DFT results

| Compound | System | Theory | Remark | Result |
|---|---|---|---|---|
| aluminum nitride AlN | Y<sub>Al</sub>–Zr<sub>Al</sub> center, charge q = -1, electron spin 1, symmetry ≈ Cs | PBEsol on HSE06 geometries | sensitive to the k-mesh | integrated spin density summed over all Al sites 0.35 electrons; integrated spin density summed over all N sites 0.49 electrons; integrated spin density summed over all Y sites 0.33 electrons; integrated spin density summed over all Zr sites 0.82 electrons |
| sapphire (Al<sub>2</sub>O<sub>3</sub>) | C<sub>O</sub>–Ga<sub>Al</sub> center, charge state +3, total spin 1/2, approximate point group C1 | DD-PBE0 on HSE06 geometries | - | integrated spin density summed over all Al sites 0.07 electrons; integrated spin density summed over all C sites 0.60 electrons; integrated spin density summed over all Ga sites 0.03 electrons; integrated spin density summed over all O sites 0.30 electrons |